Calculated properties

MN15-L run on C15 TiCr2 finished: average DOS within approximately ±0.4 eV of the Fermi level = 0.590 states/eV per atom
rev-vdW-DF2 run on Sn3Ge4Si5 (P1, #1), neutral v(Si) (next to 2 Ge, 1 Si and 1 Sn), 24-atom cell finished: average DOS within approximately ±0.4 eV of the Fermi level = 0.202 states/eV per atom
r2SCAN run on Sr2AgGa4Ge3 (C222, #21), Al(Ge) (4-fold site), 1 in 9 finished: average DOS within approximately ±0.4 eV of the Fermi level = 0.274 states/eV per atom
optB86b-vdW run on PdAg8 (I4/mmm, #139) finished: average DOS within approximately ±0.4 eV of the Fermi level = 0.237 states/eV per atom
r2SCAN run on Nb4Sn3 (I4/mmm, #139), Ga(Sn) (14-fold site), 1 in 15 finished: average DOS within approximately ±0.4 eV of the Fermi level = 0.540 states/eV per atom
rVV10 run on MoVS2Se2 (Pm, #6), neutral S(Mo) (next to 4 S and 2 Se), 24-atom cell finished: average DOS within approximately ±0.4 eV of the Fermi level = 0.393 states/eV per atom, spin polarization near the Fermi level = -17.95 %, total spin moment per cell = 3.556 Bohr magnetons, highest spin moment of any atom = 0.831 Bohr magnetons
r2SCAN run on MgScZr2 (Pmm2, #25), neutral Mg(Sc), 32-atom cell finished: average DOS within approximately ±0.4 eV of the Fermi level = 1.020 states/eV per atom
r2SCAN run on NiAs-type titanium monoselenide, Na(Ti), 1 in 18 finished: average DOS within approximately ±0.4 eV of the Fermi level = 0.741 states/eV per atom
HSE06 run on YZr3Al8 (P3m1, #156), vanadium-for-Zr substitution (next to 12 Al, 3 Y and 1 Zr), 1 in 9 finished: average DOS within approximately ±0.4 eV of the Fermi level = 0.253 states/eV per atom, spin polarization near the Fermi level = -8.32 %, total spin moment per cell = 2.527 Bohr magnetons, highest spin moment of any atom = 2.616 Bohr magnetons
vdW-DF2 run on Mn2CoNi12 (C2/m, #12) finished: average DOS within approximately ±0.4 eV of the Fermi level = 1.532 states/eV per atom, spin polarization near the Fermi level = -39.68 %, highest spin moment of any atom = 2.928 Bohr magnetons, formation energy referenced to the R-3m phases of CoNi4 and MnNi4 = -12.14 meV/atom
PBEsol run on Ti5V3Al2N6 (P3m1, #156), Mn(V) (site 1 of 3), 16.7% Mn finished: average DOS within approximately ±0.4 eV of the Fermi level = 0.504 states/eV per atom, spin polarization near the Fermi level = -3.12 %, total spin moment per cell = 2.1 Bohr magnetons, highest spin moment of any atom = 2.138 Bohr magnetons
HSE12 run on Sr2Cu3Se2O2 (I4/mmm, #139), neutral v(Sr), 36-atom cell (remark: doubtful: a missing or small moment may come from starting with too little spin, or none) finished: average DOS within approximately ±0.4 eV of the Fermi level = 0.258 states/eV per atom